Calculations on a (010)-oriented surface of Nb2Ta2HfC5 (space group Cm) (film 6.7 angstroms in thickness) with DFT (PBE) yield a work function of 3.42 eV. With DFT-LDA, we obtain for a (100)-oriented surface of InNiPdSb (space group Pmn2_1) (film 7.3 angstroms in thickness) a work function of 4.74 eV. Calculations on a (100)-oriented surface of GaMnNi2 (space group I4/mmm) (film 5.7 angstroms in thickness) with DFT (PBE) yield a work function of 4.36 eV. Calculations on neutral Bi on the Te site in a sheet of Bi2Te2Se (35-atom supercell) with TPSS (remark: doubtful) yield a work function of 5.41 eV. Calculations on a (001)-oriented surface of GeO2 (space group I4_1/amd) (film 9.1 angstroms in thickness) with PBE+D3 yield a work function of 6.87 eV. Experimentally, GeO2 (rutile, P42/mnm) has a work function of 5.5 eV. With revPBE, we obtain for a (010)-oriented surface of Hf3CN2 (space group Immm) (film 9.1 angstroms in thickness) a work function of 2.32 eV. Calculations on the (111) surface of Tl (space group Im-3m) (16.1 Å film) with DFT (PBE) yield a work function of 3.56 eV. Measurements on Tl (β, Im-3m) find a work function of 3.78 eV (polycrystal, 533 K, photoemission). With DFT (PBE), we obtain for the (110) surface of TeSe (space group P4/mmm) (11.6 Å film) a work function of 4.93 eV.